Task: estimate the DFT-HSE06 result for a neutral germanium-on-gallium antisite defect (site 2 of 3) in Ga3Ba4Ge [Pmm2] (32-site supercell, all Δμ = 0 relative to the elemental phases) (remark: doubtful: it includes the strain energy of another functional's geometry).
Answer: E_form -0.51 eV

Task: estimate the r2SCAN+D3(BJ) result for a neutral Zn vacancy in Cu2ZnI4 [P-42m] (28-atom cell, from the pure elements) (remark: doubtful: it includes the strain energy of another functional's geometry).
Answer: E_form 1.90 eV